First-principles data

MgZnTe2 in R3m, (11-20) surface, 4.4 Å film
functional: r2SCAN
computed band-gap energy: 3.2 eV